Calculated properties

formula; symmetry; system; method; remark; ΔEf [eV per atom]
CrMn2Br6; C2/m; -; r2SCAN+rVV10; -; -1.35
YCu2Bi2Te2O4; I4/mmm; -; HSE06+D3(BJ); doubtful: it includes the strain energy of another functional's geometry; -1.47
FeGaIn; Pmmm; -; rMS-RPBEl; doubtful: it includes the strain energy of another functional's geometry; 0.03
As2Sb2Se3Te3; Imm2; -; r²SCAN; -; 0.09
ZrCrSe₄; P2/m; -; SCAN; doubtful: it includes the strain energy of another functional's geometry; -1.06
HgZn3S4; R3m; -; PBEsol; -; -0.63
MnPtGa₂; P4/mmm; -; PBEsol; not the ground state; -0.33
Ag2NiGeSe4; I-4; spins ferromagnetic; PBEsol; -; -0.14
PtNi₃S₆; R-3; R-3 ordering, 12% unlike pairs; PET-OMat-S (machine-learned potential); -; -0.27
Fe₃Co₂; P-3m1; -; MACE-MPA-0 (machine-learned potential); -; 0.28
Sr4AuIn3; Pmm2; -; SCAN+rVV10; doubtful: it includes the strain energy of another functional's geometry; -0.65
SrVAsO₆; P312; -; PBEsol; -; -2.17
Sn₆SSeTe₄; Cm; -; PBEsol; -; -0.33
Cd₂HgSeTe₂; Imm2; -; AM05; doubtful: it includes the strain energy of another functional's geometry; -0.22
TiMo₃Se₇Te; P3m1; -; optB88-vdW; doubtful: it includes the strain energy of another functional's geometry; -0.67
CaCu₆Si₂; P4/mmm; -; BLYP; doubtful: it includes the strain energy of another functional's geometry; -0.12
Mg₂CuF₈; C2/m; -; SevenNet-0 (machine-learned potential); -; -2.31
Fe₉Al₃O₂; P-3m1; -; r²SCAN; doubtful: it includes the strain energy of another functional's geometry; -0.21
Cs2HfF6; Fm-3m; -; LAK; doubtful: it includes the strain energy of another functional's geometry; -3.80
Ca4AgTiN2; Amm2; -; SOGGA; doubtful: it includes the strain energy of another functional's geometry; -0.32
Sc₃Cu₂Hg; P4/mmm; -; PBEsol; -; -0.36
V₃GaO₈; Cm; FM state; PBEsol; -; -2.33
VRuCoCd; P4mm; -; r²SCAN; -; -0.01
RbSiTe₂; I4/mcm; -; HSE06; doubtful: it includes the strain energy of another functional's geometry; -0.41
Co₅Ni₃Mn₂; Amm2; -; SevenNet-l3i5 (machine-learned potential); -; 0.01
Y₃Sc₃Ga₂N₈; R3m; -; LDA; doubtful: it includes the strain energy of another functional's geometry; -1.72
BaLa₂ZnS₅; I4/mcm; -; PET-OMat-S (machine-learned potential); -; -1.88
WPtSe₂Te₂; P-3m1; -; rVV10; -; -0.06
NaAgC₂; P4₂/mmc; -; PET-OMAD-S (machine-learned potential); -; 0.63
In₂ZrCl₆; R-3; -; LDA; doubtful: it includes the strain energy of another functional's geometry; -1.70
VW3S3Se5; P3m1; -; r2SCAN+D3(BJ); -; -0.77
Au₃InBi; P3m1; -; PBEsol; -; -0.05